DFT results

1. P-3m1 HfS2(0001) on P-3m1 Pr2O2Se(0001): r²SCAN+rVV10 with HSE06 band edges (remark: 4f levels left out) valence band offset ΔEv (positive if lower in the substrate) -1.06 eV, conduction band offset ΔEc (positive if lower in the substrate) -2.22 eV
2. Pnma SrSnO3(010)/Pm-3m SrTiO3(100) heterojunction: HSE06 (remark: this method missed its lab check) valence band offset ΔEv (positive if lower in the substrate) -0.43 eV, conduction band offset ΔEc (positive if lower in the substrate) -0.17 eV
3. Pn-3m Cu2O(111)/P63/mmc LiO(0001) heterojunction: r²SCAN+rVV10 with HSE06 band edges valence band offset ΔEv (positive if lower in the substrate) 0.33 eV, conduction band offset ΔEc (positive if lower in the substrate) -2.08 eV
4. P-4m2 AlGaAs2(112) [zincblende (110)]/P-4m2 AlInP2(100) [zincblende (110)] heterojunction, fit 4: r²SCAN+rVV10 (remark: not checked against measurements) valence band offset ΔEv (positive if lower in the substrate) 0.36 eV, conduction band offset ΔEc (positive if lower in the substrate) -0.07 eV